Computed values

Formula & Space group & Method & Remark & ω_max(Γ) [cm⁻¹] \\
\hline
Ru₄Cu₃Ag₂ & Imm2, #44 & PET-OMat-S (machine-learned potential) & without LO-TO splitting & 239 \\
Ga₄BAs₄Sb & R3m, #160 & PET-MAD-S 1.6 (machine-learned potential) & without LO-TO splitting & 620 \\
PtPd₈ & I4/mmm, #139 & PET-OMAD-S (machine-learned potential) & without LO-TO splitting & 201 \\
Sr₂PdLi & P4/mmm, #123 & DFT-PBEsol & without LO-TO splitting & 240 \\